crystal, method, Debye temperature derived from elastic moduli [K], measured
fcc cobalt, r²SCAN, 520.1, Debye temperature 410 K (cubic)